DFT results

Q: What does r2SCAN give for Y₃Zn₁₁ (#71)?
A: The formation energy is -0.38 eV atom⁻¹.

Q: What does r2SCAN give for Ba2Zn3As2O2 (I4/mmm)?
A: The per-atom electron population of the occupied Ba(5p) states is 5.9, the centre of gravity of the occupied Ba 5p states with respect to the top of the valence band is -12.64 eV, the per-atom electron population of the occupied Zn(3d) states is 10, the centre of gravity of the occupied Zn 3d states with respect to the top of the valence band is -7.13 eV, the per-atom electron population of the occupied As(4s) states is 1.8 and the centre of gravity of the occupied As 4s states with respect to the top of the valence band is -10.58 eV.

Task: estimate the HSE06 result for Sr₃Rh₂Bi₄ (#12).
Answer: calculated E_g 0.00 eV

Q: What does r2SCAN give for Ag₄MgPd₃O₈ (#12)?
A: The plasma frequency is 1.97 eV, the root-mean-square Fermi velocity is 2.67 ×10⁵ m/s, the bulk resistivity × electron mean free path is 35.8 ×10⁻¹⁶ Ω m², the ħω_p,min is 1.61 eV, the maximum plasma energy ħω_p is 2.25 eV and the resistivity × MFP along the best axis is 28.3 ×10⁻¹⁶ Ω m².